DFT results

We ran r2SCAN-D4//ωB97X-D3(BJ) on the reactant complex of the gas-phase ligand exchange MoO2Br2 + SiH3N(CH3)2 → MoO2(N(CH3)2)Br + SiH3Br (multiplicity = 1) (remark: not checked against measurements) and found that its enthalpy at 298 K relative to the separated reactants is -48.9 kJ/mol. We ran PBE0-D3(BJ)//ωB97X-D3(BJ) on the reactant complex for the gas-phase reaction of WCl₅ with Si(O)(OSiH₃)₂ to form W(OSiCl(OSiH₃)₂)Cl₄ (doublet; second reactant: a molecular model of a silanone, which is an Si=O; surface modeled: silica) (remark: not checked against measurements; strong spin-orbit coupling is left out) and found that its enthalpy at 298 K relative to the separated reactants is -67.2 kJ/mol. We ran ωB97M-V//ωB97X-D3(BJ) on the reactant complex of the gas-phase abstraction Ru(cymene)(chd) + H → Ru(cyclo[C(C(CH3)2)CHCHC(CH3)CHCH])(chd) + H2 (doublet; chd: 1,3-cyclohexadiene, cymene: p-cymene) (remark: not checked against measurements) and found that its enthalpy at 298 K relative to the separated reactants is -80.3 kJ/mol. When the product complex of the gas-phase reaction Al(CH3CH(CH3)O)(CH3)2 + Si(OH)(OSiH3)3 → Al(CH3CH(CH3)O)(CH3)(OH) + Si(CH3)(OSiH3)3 (singlet; second reactant: a molecular model of a lone silanol; surface modeled: silica) is calculated with r2SCAN-D4//ωB97X-D3(BJ) (remark: not checked against measurements), the enthalpy at 298 K relative to the separated reactants is -133.5 kJ/mol.